Computed values

formula; space group; case; functional; remark; result
Cu₂MnZrS₄ (copper manganese zirconium sulfide); Fmm2; -; r2SCAN; -; highest spin magnetic moment among all atomic sites 4.185 Bohr magnetons
KH₃Cu₂S₂O₁₀; C2/m; Au_Cu center, 1/4 substitution; PBEsol; -; highest spin magnetic moment among all atomic sites 0.515 Bohr magnetons
intermetallic Pt₃Ni₂Al; Cmmm; (010) facet, 17.4 Å thin film; HSE06; doubtful: the cells may be in different spin or electronic states, so their differences needn't come from the stated change; highest spin magnetic moment among all atomic sites 1.375 Bohr magnetons
Si2CN4; Pc; Cr substituting for Si, 1 in 8; HSE06; doubtful: two programs disagree under PBEsol; highest spin magnetic moment among all atomic sites 1.917 Bohr magnetons
MnCr₂O₈ (manganese chromium oxide); P3̄; -; r²SCAN+rVV10; -; highest spin magnetic moment among all atomic sites 2.514 Bohr magnetons
Ga₅AlNP₅; Pm; neutral v_Ga center (site 5 of 5), supercell of 24 atoms; PBEsol; -; highest spin magnetic moment among all atomic sites 0.193 Bohr magnetons
Tl2ReCl2Br4; C2/m; (110) surface, 23.0 Å film; r²SCAN+rVV10; not the ground state; highest spin magnetic moment among all atomic sites 2.019 Bohr magnetons
OsHBrCl₅; Cm; -; rev-vdW-DF2; -; "highest spin magnetic moment among all atomic sites 1.802 Bohr magnetons; ΔE_mix vs. C2/m OsHBr₆ and C2/m OsHCl₆ -3.167 meV/atom"
NaCa₃RuO₆ (sodium calcium ruthenium oxide); R3̄c; -; r²SCAN+rVV10; not the ground state; highest spin magnetic moment among all atomic sites 1.745 Bohr magnetons
LiVF4; Cmmm; -; HSE06; -; highest spin magnetic moment among all atomic sites 1.878 Bohr magnetons
Fe2Pd8Ag; C2/m; (100) surface, 19.8 Å film; r2SCAN; doubtful: the result may have an error that comes from the set-up or the analysis; highest spin magnetic moment among all atomic sites 3.628 Bohr magnetons
Na3Mn2SbO6; C2/m; -; PBEsol; -; highest spin magnetic moment among all atomic sites 4.237 Bohr magnetons
SrNiF₄ (strontium nickel fluoride); Cmc2₁; (010) facet, 21.5 Å thin film; r2SCAN; not the ground state; highest spin magnetic moment among all atomic sites 1.758 Bohr magnetons
Cs₄RhO₄ (cesium rhodium oxide); C2/m; -; HISS; -; highest spin magnetic moment among all atomic sites 1.638 Bohr magnetons
Ba2F2BrI; P4mm; Te substituting for Br, 1 in 4; HSE06; doubtful: two programs disagree under PBEsol; highest spin magnetic moment among all atomic sites 0.728 Bohr magnetons
Cs2MgCrH6; P-3m1; -; LDA+SOC; -; "highest spin magnetic moment among all atomic sites 1.942 Bohr magnetons; magnitude of the largest atomic orbital magnetic moment 0.030 Bohr magnetons"